Simulation summary

crystal, theory, "shortest C-Hf distance (adsorbate C, surface Hf) [Å]", "shortest N-Hf distance (adsorbate N, surface Hf) [Å]", intramolecular C–H bond length of the adsorbed species [Å], adsorbate C–C bond length [Å], intramolecular C–N bond length of the adsorbed species [Å]
CH2CN/HfN(100) with mixed Hf/N termination, rev-vdW-DF2, 2.49, 2.30, 1.10, 1.39, 1.19